First-principles data

Mn2InTaO6 [R3, rhombohedral] | r²SCAN+U | specific heat at constant volume at 298 K: 0.396 J g⁻¹ K⁻¹
SrCuV2O7 [Pnma] | r²SCAN and HSE06 (remark: has imaginary modes) | ε_∞: 3.79 | refractive index: 1.95 | birefringence Δn: 0.126 | reflectance R (hν < E_g): 0.103 | α_el: 16.8 Å³ per formula unit | largest ω_LO among the polar modes: 1057 cm^-1
LiGaI3 [P21/m, monoclinic] | r²SCAN+rVV10 | highest phonon frequency ω_max: 283 cm^-1 | ⟨ω_ph⟩: 113 cm^-1 | T_D derived from the average phonon frequency: 218 K | largest gap in the phonon spectrum: 18 cm^-1 | vibrational energy at 0 K: 21.1 meV atom⁻¹ | specific heat at constant volume at 298 K: 0.263 J g⁻¹ K⁻¹
ordered CdSnAs0.5P1.5 [C2, monoclinic] | HSE06 with spin–orbit coupling | conductivity-to-relaxation-time ratio (undoped, most conductive direction, 600 K): 0.00020 ×10¹⁸ per Ω m s | conductivity-to-relaxation-time ratio (undoped, most conductive direction, 900 K): 0.0097 ×10¹⁸ per Ω m s | undoped electrical conductivity over relaxation time along the second principal axis at 600 K: 0.00018 ×10¹⁸ per Ω m s | undoped electrical conductivity over relaxation time along the second principal axis at 900 K: 0.0092 ×10¹⁸ per Ω m s | σ_3/τ (undoped, 600 K): 0.00018 ×10¹⁸ per Ω m s | σ_3/τ (undoped, 900 K): 0.0089 ×10¹⁸ per Ω m s
layered double perovskite La2CuSnO6, at a temperature of 300 K | r²SCAN | third-order anharmonic force in classically sampled thermal configurations as a percent of the harmonic force: 17 | percentage share of four-phonon interactions in the scattering of heat-conducting phonons: 5 | off-diagonal contribution to lattice thermal conductivity in percent: 21
Rb2SnI6 [Fm-3m], electrons | HSE06 with spin–orbit coupling | Seebeck coefficient at 300 K and a carrier concentration of 1e+18 cm⁻³: -320 μV/K | Seebeck coefficient at 300 K and a carrier concentration of 1e+19 cm⁻³: -142 μV/K | Seebeck coefficient at 300 K and a carrier concentration of 1e+20 cm⁻³: -40 μV/K
SmCoC2 [Amm2, orthorhombic] | r²SCAN | resistivity at 300 K with current parallel to a: 54 μΩ-cm | 300 K resistivity in the b direction: 67 μΩ-cm | electrical resistivity along the c axis at 300 K: 57 μΩ-cm
YMgAl [P-62m, hexagonal], n-type conduction | r²SCAN with spin–orbit coupling (remark: The undoped crystal's own electrons and holes change the coefficient by 10 μV/K or more up to 10²¹ per cm³ at 300 K, up to 10²¹ at 600 K and up to 10²¹ at 900 K, and the second set's often at heavier doping and lower temperature too. Those values hang on the overlap, and on giving electrons and holes the same relaxation time. r2SCAN can close a real gap. HSE06 gives these bands no gap) | Seebeck coefficient at 600 K and a carrier concentration of 1e+18 cm⁻³: -26 μV/K | Seebeck coefficient at 600 K and a carrier concentration of 1e+19 cm⁻³: -27 μV/K | Seebeck coefficient at 600 K and a carrier concentration of 1e+20 cm⁻³: -29 μV/K | Seebeck coefficient at 600 K and a carrier concentration of 1e+21 cm⁻³: -38 μV/K